crystal  symmetry  system  method  remark  highest phonon wavenumber at q = 0 (without LO–TO splitting) [cm-1]
B2 TiRu  Pm-3m, #221  under biaxial strain of -0.5% in the (001) plane  DFT-PBE  without LO-TO splitting  221
ordered Cd0.5Hg0.5Se  P-4m2, #115  -  PET-OMAD-S (machine-learned potential)  without LO-TO splitting  180